Computed values

## rhombohedral Na2MgC2O6 (R-3m)
TPSS results
electron effective mass m*: 0.86 m0

## monoclinic CdBi2Te2Se2 (C2)
r2SCAN meta-GGA results
electron effective mass m*: 0.18 m0

## tetragonal CdHgZn2Te4 (I-4)
DFT-LDA results
electron effective mass m*: 0.05 m0

## cubic Na3AgF3Br (Pm-3m)
r2SCAN meta-GGA results
electron effective mass m*: 0.48 m0

## orthorhombic HfSn2SiO8 (Cmm2)
r2SCAN meta-GGA results
electron effective mass m*: 0.34 m0

## rhombohedral HgMg4STe4 (R3m)
SOGGA results
electron effective mass m*: 0.10 m0

## Mg3Zn2Se5 (I-4m2)
HLE17 results
electron effective mass m*: 0.23 m0

## triclinic MgZrPbO5 (P-1)
r2SCAN meta-GGA results
electron effective mass m*: 0.45 m0

## hexagonal ordered Li3As0.5Sb0.5 (P-6m2)
DFT-LDA results
electron effective mass m*: 0.27 m0

## monoclinic Ga2Al2NP3 (C2)
DFT (PBEsol) results
electron effective mass m*: 0.21 m0

## monoclinic ordered GeS1.5Se0.5 (Cm)
r²SCAN+D3(BJ) results
electron effective mass m*: 0.60 m0

## tetragonal RbNa2BN2 (I4/mmm)
DFT (PBEsol) results
electron effective mass m*: 0.39 m0